Simulation summary

| crystal | space group | theory | remark | heat of formation [eV/atom] |
|---|---|---|---|---|
| Li2AuF5 | #63 | revPBE+D3(BJ) | doubtful: it includes the strain energy of another functional's geometry | -1.9 |
| MgCdHg2Te4 | #25 | DFT (PBE) | - | -0.4 |
| LaPb2NbO6 | #25 | r2SCAN meta-GGA | - | -2.4 |
| GeZr2O6 | #71 | DFT-LDA | - | -3.0 |